Simulation summary

LDA on r²SCAN+rVV10 geometries predicts that an unsupported (110) nanosheet comprising 8 cationic layers of m-Hf0.5Zr0.5O2 (P21/c) (alternating planes of hafnium and zirconium, uptake of 3 NH3 per 38 Å² cell on each face) (remark: not checked against measurements; some molecules are loosely bound and turn easily; sensitive to the arrangement of H) has a magnitude of the difference between its faces' vacuum levels of 0.04 eV.

HISS predicts that B on Ga's site next to Fe on Ga's site in wurtzite GaN (P63mc) (net spin 4 μB at charge +1 and 5 μB at charge 0) (remark: may be a broken-symmetry spin state; the carrier changes its orbital on the way; from an extrapolated curve; such barriers missed their lab check, and real ones can be far lower) has a classical capture barrier from the configuration-coordinate curves (hole capture at charge 0) of 0.24 eV and a Marcus capture barrier (hole capture at charge 0) of 0.07 eV.

HSE06 ΔSCF on r²SCAN+rVV10 geometries gives an N atom (in C7H12NOZr; bonded to 2 C and Zr, and to Hf of the surface) of the adsorbed product of the step O-Zr(C5H5)(NMe2)2* + H2O → O-Zr(C5H5)(NMe2)(OH)* + HNMe2 (earlier: ZrCp(NMe2)3 binds at O-H and loses NMe2 as HNMe2) on monoclinic HfO2(-111) hydroxylated to 2.3 bridged and 2.3 terminal OH groups/nm² (areal coverage of 0.76 per square nanometer) (remark: not checked against measurements; the product may have lower forms) a core-level N 1s binding-energy shift (relative to N bonded to 2 C and Zr in gaseous ZrCp(NMe2)3, a mean over 3 such atoms) of 0.36 eV.

r²SCAN molecular dynamics gives the recoil ejection of F from the surface of fluorinated α-Al2O3(0001) (15.3 bridging F nm⁻²) (F on top of the slab, bound to the surface by 2 F-Al bonds, kicked 25° off the outward normal along a random unobstructed azimuth, 1.37 nm² lateral cell, 0 K) (remark: not checked against measurements) an outward kinetic energy left to the F once it has escaped (estimated after a recoil of 9.549 eV) of 0.25 eV, an outward kinetic energy left to the F once it has escaped (estimated after a recoil of 10.2 eV) of 0.73 eV and an outward kinetic energy left to the F once it has escaped (estimated after a recoil of 12.45 eV) of 2.60 eV.

r²SCAN-D4//ωB97X-D3(BJ) predicts that gas-phase ligand exchange between Sn(CH3)2Cl2 and Al(CH3)3 to form Sn(CH3)3Cl and Al(CH3)2Cl (remark: not checked against measurements) has a reaction enthalpy at 298 K of -59.8 kJ/mol.

transition-state theory with Eckart tunneling on ωB97M-V//ωB97X-D3(BJ) gives the protonolysis reaction SiCl(CH3)(NH2)2(g) + NH3(g) → SiCl(NH2)3(g) + CH4(g) (remark: this method missed its lab check on rates) a log10 of the rate constant in cm³ molecule⁻¹ s⁻¹ (100 °C, high-pressure limit) of -36.4, a log10 of the rate constant in cm³ molecule⁻¹ s⁻¹ (200 °C, high-pressure limit) of -32.0, a log10 of the rate constant in cm³ molecule⁻¹ s⁻¹ (300 °C, high-pressure limit) of -29.0 and a log10 of the rate constant in cm³ molecule⁻¹ s⁻¹ (400 °C, high-pressure limit) of -26.9.

LDA gives Hf0.5Zr0.5O2 + 12.5 at.% Ti (cation basis), orthorhombic Pbca, antipolar (polar-phase (111) in-plane lattice, ε∥ = 0%, this phase in its lowest-energy epitaxial orientation, single quasirandom Hf14Zr14Ti4O64 supercell) (remark: not checked against measurements) a shortest edge of the pseudocubic cell of 4.932 Å, a middle edge of the pseudocubic cell of 4.983 Å and a longest edge of the pseudocubic cell of 5.166 Å.

LAK predicts that Ti_Hf in an amorphous-HfO2 stack with TiN(001) electrodes on both sides (in a-HfO2, 8.7 Å from the outermost atomic plane of the electrode at interface 2, coordinated by 6 O, 8.6×10¹³ cm⁻²) (remark: one site in one model; not checked against measurements) has a formation energy at the electrode's Fermi level (against hcp Ti and hcp Hf) of 0.71 eV.

PBEsol predicts that polar o-HfO2 co-doped on the cation sublattice with Al (3.12%) and P (3.12%) (unstressed, disorder represented by a single Hf30AlPO64 quasirandom cell) (remark: not checked against measurements; a more distorted form of the stress-free polar phase is lower) has a Hill bulk modulus of 194 GPa and a Hill shear modulus of 96 GPa.

optB88-vdW//rev-vdW-DF2 gives CH3CH2O adsorbed on Mo(110) precovered with 1.1 PhMe per nm² (cell cross-section 1.75 nm^2) (remark: the same calculation in rev-vdW-DF2 missed its lab check on clean surfaces; the clean surface's cell may differ in width) a change in adsorption energy from the clean surface (positive if weaker) of 0.06 eV.

transition-state theory on PBE0-D3(BJ) on r²SCAN+rVV10 geometries gives one H2O molecule in amorphous Nb2O5 network (remark: not checked against measurements; a learned potential made the glass; may hold only below about 10^-8 Pa; for the intact gas, which may also react with the glass; uncertain by an order of magnitude or more; a real film may be far more permeable; in some cells one of the path's saddles is unconfirmed, so the barrier may be too low, or a lower path may be missing, or what the saddle joins is unconfirmed, or the barrier is only a lower bound for its path, or the energy may include a settling of the glass) a log10 of the permeability in mol/(m s Pa) (dilute gas, 25 °C, median over 5 cells) of -21.1.

ωB97M-V/SMD//B3LYP-D4 with no outer waters predicts that the complexation equilibrium VO(H3SiO4)(OH)(H2O)3⁺ + H4SiO4 = VO(H3SiO4)2(H2O)3⁺ + H2O in aqueous medium (ligand, in any protonation state: silicate) (remark: not checked against measurements, and ωB97M-V/SMD's mean absolute error on binding constants is 9.3 log units) has a log10 of the equilibrium constant at 25 °C of -0.9 and a standard Gibbs energy of reaction at 25 °C of 5.2 kJ/mol.

HSE06 on r²SCAN geometries gives an O atom (bonded to 3 In and 1 Ga; to 2 In and 1 Ga without the defect; 2.75 Å from the defect) at interstitial H (charge -1; as H on metal; nearest metals Ga at 1.7 Å, In at 1.9 Å, Ga at 3.0 Å, Ga at 3.3 Å and In at 3.3 Å) in amorphous oxide of In and Ga in the atomic ratio 1:2 (remark: such values missed their lab check; a learned potential made the glass; usually not the lowest form at this charge; the sign means little, as η is near 1) a quadrupole coupling C_Q of ¹⁷O of 5.18 MHz.

r²SCAN+rVV10 predicts that a dangling bond on a Ge atom bound to three Si atoms in the vicinity of the unstrained Si0.75Ge0.25(001)–SiO2 interface (0.5 Å into the Si0.75Ge0.25 from interface 2, total charge 0, reaction: Ge• + H2O → Ge-OH + H) (remark: one path at one site in one model; the released atom ends up bonded, not free; not checked against measurements) has an energy of the transition state relative to the neutral dangling bond alone and H2O in the gas of 0.69 eV and an energy of the final state relative to the neutral dangling bond alone and H2O in the gas of 0.02 eV.

r²SCAN with a full core hole predicts that an O atom (neighbours Zn at 1.90 Å (which has 4 O), In at 2.10 Å (5 O), In at 2.12 Å (6 O)) in amorphous oxide of In and Zn in the atomic ratio 1:3 (defect-free, melt-quenched sample 5, broadened by 1 eV, energy scale aligned to the experimental peak of ZnO) (remark: such values missed their lab check; a learned potential made the glass) has an onset of the O K-edge absorption (where the cross-section reaches 0.25 Mb) of 531.45 eV, a centroid of the O K-edge absorption (over 528 to 548 eV) of 538.52 eV, a peak energy of the O K-edge absorption (1st of 3 peaks) of 533.9 eV, a peak energy of the O K-edge absorption (2nd of 3 peaks) of 538.8 eV and a peak energy of the O K-edge absorption (3rd of 3 peaks) of 545.0 eV.

HSE06 + one-dimensional multiphonon theory predicts that Sb substituting for Si (Sb(Si)) in sinoite (Si2N2O) (total magnetic moment 0 μB for q = +1 and 1 μB for q = 0) (remark: such values missed their lab check badly, and real capture can be far faster) has a direct multiphonon capture cross-section at 300 K (hole capture at charge 0) of 2.6e-19 cm², a direct multiphonon capture cross-section at 150 K (hole capture at charge 0) of 1.1e-19 cm², a direct multiphonon capture cross-section at 450 K (hole capture at charge 0) of 7e-19 cm², a direct multiphonon capture coefficient at 300 K (hole capture at charge 0) of 2e-12 cm³/s and an activation energy of the capture cross-section near 300 K (hole capture at charge 0) of 0.05 eV.